## Rh₂CdHg₃ in #65
DFT (PBEsol) results
atomic volume: 17 Å³/atom

## SrPb5Te6 in C2/m, at 1.5 GPa
hybrid DFT (HSE06) results
theoretical band gap E_g: 1.5 eV

## Mg₄S₂SeTe in #121
DFT-LDA results
formation energy: -1.2 eV/atom

## Sc4TeSe5 in C2
DFT (PBEsol) results
atomic volume: 24 Å³/atom

## LaPtGe₂Si in #107
DFT (PBEsol) results
formation energy: -0.8 eV/atom

## VAl₂ in #65
hybrid DFT (HSE06) results
atomic volume: 14 Å³/atom

## TiNb₂Ru₃ in #123
DFT (r2SCAN) results
formation energy: -0.4 eV/atom

## KAg₃ZrSe₄ in #215
hybrid DFT (HSE06) results
atomic volume: 31 Å³/atom

## TiNb₅ in #12
RPA@r²SCAN results
formation energy: 0.0 eV/atom

## Sr₂Ca₂Mg₂AsP₃ in #8
DD-r²SCANH results
theoretical lowest direct band-gap energy E_dir: 2.398 eV

## Si₅C₂Ge₃ in #8
DFT (r2SCAN) results
theoretical band gap E_g: 0.0 eV

## MnFe₂Ni in #139, +1% biaxial strain in the (001) plane
MEAM (force field) results
E(ε) − E(0): 0.869 meV atom⁻¹
average of the two in-plane principal stresses (tension taken as positive): 1.112 GPa

## CsHSe in #11
hybrid DFT (HSE06) results
theoretical lowest direct band-gap energy E_dir: 3.706 eV

## ThOsH₆ in #166, +3% biaxial strain in the (10-10) plane
DFT (r2SCAN) results
atomic volume: 9 Å³/atom

## Na₂CuAs in #63, -1% uniaxial strain along [001]
hybrid DFT (HSE06) results
remark: without LO-TO splitting
ω_max(Γ): 289 1/cm

## AgAlB4 in P6/mmm
DFT (PBEsol) results
formation energy: 0.1 eV/atom

## PtNiSe₄ in #12
r²SCAN+D3(BJ) results
theoretical band gap E_g: 0.0 eV

## ZnO2 in Pa-3, -0.5% biaxial strain in the (110) plane
DFT (PBEsol) results
remark: without LO-TO splitting
ω_max(Γ): 872 1/cm

## AgBr3 in R-3m
r²SCANh results
theoretical band gap E_g: 1.2 eV

## InAl₂P₂Bi in #8
DFT (PBEsol) results
remark: without LO-TO splitting
ω_max(Γ): 430 1/cm

## AgAu₃Al in #8
PET-OMAD-S (machine-learned potential) results
B_0: 134 GPa

## Ba₂LuAgO₄ in #123
MACE-MPA-0+D3(BJ) (machine-learned potential) results
softest optical mode frequency at q = 0 (negative if unstable): 49.94 1/cm

## Ca₃ZnO₄ in #6
hybrid DFT (HSE06) results
theoretical band gap E_g: 3.5 eV

## Sn₅Ge₂Si₃ in #44, -0.8% biaxial strain in the (100) plane
HISS results
E(ε) − E(0): 1.634 meV atom⁻¹
average of the two in-plane principal stresses (tension taken as positive): -1.210 GPa